{"formula": "trigonal Sr3Ga3SbSi2O14", "sg": "P321", "case": "holes in the valence band", "xc": "HSE06+SOC", "remark": "The holes are so heavy that they may hop rather than move in bands, which the calculation assumes", "S at carrier concentration 1e+18 cm⁻³ and T = 900 K [μV/K]": 870, "S at carrier concentration 1e+19 cm⁻³ and T = 900 K [μV/K]": 672, "S at carrier concentration 1e+20 cm⁻³ and T = 900 K [μV/K]": 473, "S at carrier concentration 1e+21 cm⁻³ and T = 900 K [μV/K]": 274}
{"formula": "monoclinic Sr(H2PO2)2", "sg": "C2/c", "case": "conduction electrons", "xc": "r²SCAN+SOC", "S at carrier concentration 1e+18 cm⁻³ and T = 900 K [μV/K]": -771, "S at carrier concentration 1e+19 cm⁻³ and T = 900 K [μV/K]": -573, "S at carrier concentration 1e+20 cm⁻³ and T = 900 K [μV/K]": -375, "S at carrier concentration 1e+21 cm⁻³ and T = 900 K [μV/K]": -182}
{"formula": "delafossite AgScO2", "sg": "R-3m", "case": "conduction electrons", "xc": "r²SCAN+SOC", "S at carrier concentration 1e+18 cm⁻³ and T = 900 K [μV/K]": -618, "S at carrier concentration 1e+19 cm⁻³ and T = 900 K [μV/K]": -420, "S at carrier concentration 1e+20 cm⁻³ and T = 900 K [μV/K]": -231, "S at carrier concentration 1e+21 cm⁻³ and T = 900 K [μV/K]": -109}
{"formula": "trigonal ordered Hg0.5Cd0.5Te", "sg": "P3m1", "case": "holes in the valence band", "xc": "r²SCAN+SOC", "remark": "The undoped crystal's own electrons and holes change the coefficient by 10 μV/K or more up to 10¹⁹ per cm³ at 300 K, up to 10¹⁹ at 600 K and up to 10²⁰ at 900 K, and the second set's often at heavier doping and lower temperature too. Those values, of which some even have their sign reversed, hang on the gap, and on giving electrons and holes the same relaxation time. r2SCAN usually makes a gap too narrow. HSE06 gives these bands a gap of 0.34 eV", "S at carrier concentration 1e+18 cm⁻³ and T = 900 K [μV/K]": -75, "S at carrier concentration 1e+19 cm⁻³ and T = 900 K [μV/K]": 14, "S at carrier concentration 1e+20 cm⁻³ and T = 900 K [μV/K]": 200, "S at carrier concentration 1e+21 cm⁻³ and T = 900 K [μV/K]": 78}
{"formula": "AgSbF6", "sg": "Ia-3", "case": "electrons", "xc": "r²SCAN+SOC", "S at carrier concentration 1e+18 cm⁻³ and T = 900 K [μV/K]": -561, "S at carrier concentration 1e+19 cm⁻³ and T = 900 K [μV/K]": -364, "S at carrier concentration 1e+20 cm⁻³ and T = 900 K [μV/K]": -177}
{"formula": "orthorhombic SiP", "sg": "Cmc21", "case": "holes in the valence band", "xc": "r²SCAN+SOC", "S at carrier concentration 1e+18 cm⁻³ and T = 900 K [μV/K]": 681, "S at carrier concentration 1e+19 cm⁻³ and T = 900 K [μV/K]": 488, "S at carrier concentration 1e+20 cm⁻³ and T = 900 K [μV/K]": 292, "S at carrier concentration 1e+21 cm⁻³ and T = 900 K [μV/K]": 110}
{"formula": "rhombohedral ordered Ga0.5Al0.5Sb", "sg": "R3m", "case": "holes in the valence band", "xc": "HSE06+SOC", "S at carrier concentration 1e+18 cm⁻³ and T = 900 K [μV/K]": 528, "S at carrier concentration 1e+19 cm⁻³ and T = 900 K [μV/K]": 373, "S at carrier concentration 1e+20 cm⁻³ and T = 900 K [μV/K]": 192, "S at carrier concentration 1e+21 cm⁻³ and T = 900 K [μV/K]": 74}
{"formula": "marcasite-type RuSb2", "case": "conduction electrons", "xc": "HSE06+SOC", "S at carrier concentration 1e+18 cm⁻³ and T = 900 K [μV/K]": 99, "S at carrier concentration 1e+19 cm⁻³ and T = 900 K [μV/K]": -201, "S at carrier concentration 1e+20 cm⁻³ and T = 900 K [μV/K]": -263, "S at carrier concentration 1e+21 cm⁻³ and T = 900 K [μV/K]": -109}
{"formula": "BiNbO4", "sg": "C2/c", "case": "holes", "xc": "r²SCAN+SOC", "S at carrier concentration 1e+18 cm⁻³ and T = 900 K [μV/K]": 741, "S at carrier concentration 1e+19 cm⁻³ and T = 900 K [μV/K]": 542, "S at carrier concentration 1e+20 cm⁻³ and T = 900 K [μV/K]": 345, "S at carrier concentration 1e+21 cm⁻³ and T = 900 K [μV/K]": 155}
{"formula": "hexagonal K6MgO4", "sg": "P63mc", "case": "conduction electrons", "xc": "HSE06+SOC", "S at carrier concentration 1e+18 cm⁻³ and T = 900 K [μV/K]": -563, "S at carrier concentration 1e+19 cm⁻³ and T = 900 K [μV/K]": -366, "S at carrier concentration 1e+20 cm⁻³ and T = 900 K [μV/K]": -180, "S at carrier concentration 1e+21 cm⁻³ and T = 900 K [μV/K]": -46}
{"formula": "monoclinic FeTa2S6", "sg": "Cm", "case": "holes in the valence band", "xc": "r²SCAN+SOC", "remark": "The undoped crystal's own electrons and holes change the coefficient by 10 μV/K or more up to 10¹⁸ per cm³ at 900 K, and the second set's often at heavier doping and lower temperature too. Those values hang on the gap, and on giving electrons and holes the same relaxation time. r2SCAN usually makes a gap too narrow. HSE06 gives these bands a gap of 1.79 eV", "S at carrier concentration 1e+18 cm⁻³ and T = 900 K [μV/K]": 554, "S at carrier concentration 1e+19 cm⁻³ and T = 900 K [μV/K]": 573, "S at carrier concentration 1e+20 cm⁻³ and T = 900 K [μV/K]": 379, "S at carrier concentration 1e+21 cm⁻³ and T = 900 K [μV/K]": 191}
{"formula": "alpha-PbO2-type GeO2", "sg": "Pbcn", "case": "holes in the valence band", "xc": "r²SCAN+SOC", "S at carrier concentration 1e+18 cm⁻³ and T = 900 K [μV/K]": 898, "S at carrier concentration 1e+19 cm⁻³ and T = 900 K [μV/K]": 700, "S at carrier concentration 1e+20 cm⁻³ and T = 900 K [μV/K]": 502, "S at carrier concentration 1e+21 cm⁻³ and T = 900 K [μV/K]": 308}
{"formula": "monoclinic SrPt4P6", "sg": "C2/c", "case": "holes in the valence band", "xc": "r²SCAN+SOC", "remark": "The undoped crystal's own electrons and holes change the coefficient by 10 μV/K or more up to 10¹⁸ per cm³ at 600 K and up to 10¹⁹ at 900 K, and the second set's often at heavier doping and lower temperature too. Those values, of which some even have their sign reversed, hang on the gap, and on giving electrons and holes the same relaxation time. r2SCAN usually makes a gap too narrow. HSE06 gives these bands a gap of 0.84 eV", "S at carrier concentration 1e+18 cm⁻³ and T = 900 K [μV/K]": -55, "S at carrier concentration 1e+19 cm⁻³ and T = 900 K [μV/K]": 302, "S at carrier concentration 1e+20 cm⁻³ and T = 900 K [μV/K]": 305, "S at carrier concentration 1e+21 cm⁻³ and T = 900 K [μV/K]": 127}
{"formula": "trigonal YScTeO6", "sg": "P-31c", "case": "conduction electrons", "xc": "r²SCAN+SOC", "S at carrier concentration 1e+18 cm⁻³ and T = 900 K [μV/K]": -782, "S at carrier concentration 1e+19 cm⁻³ and T = 900 K [μV/K]": -584, "S at carrier concentration 1e+20 cm⁻³ and T = 900 K [μV/K]": -386, "S at carrier concentration 1e+21 cm⁻³ and T = 900 K [μV/K]": -191}
{"formula": "monoclinic In2Sn3S7", "sg": "P21/m", "case": "holes in the valence band", "xc": "r²SCAN+SOC", "remark": "The undoped crystal's own electrons and holes change the coefficient by 10 μV/K or more up to 10¹⁸ per cm³ at 600 K and up to 10¹⁹ at 900 K, and the second set's often at heavier doping and lower temperature too. Those values hang on the gap, and on giving electrons and holes the same relaxation time. r2SCAN usually makes a gap too narrow. HSE06 gives these bands a gap of 1.02 eV", "S at carrier concentration 1e+18 cm⁻³ and T = 900 K [μV/K]": 15, "S at carrier concentration 1e+19 cm⁻³ and T = 900 K [μV/K]": 331, "S at carrier concentration 1e+20 cm⁻³ and T = 900 K [μV/K]": 239, "S at carrier concentration 1e+21 cm⁻³ and T = 900 K [μV/K]": 88}
{"formula": "TlH2PO4", "sg": "P21/c", "case": "holes", "xc": "HSE06+SOC", "S at carrier concentration 1e+18 cm⁻³ and T = 900 K [μV/K]": 777, "S at carrier concentration 1e+19 cm⁻³ and T = 900 K [μV/K]": 579, "S at carrier concentration 1e+20 cm⁻³ and T = 900 K [μV/K]": 381, "S at carrier concentration 1e+21 cm⁻³ and T = 900 K [μV/K]": 191}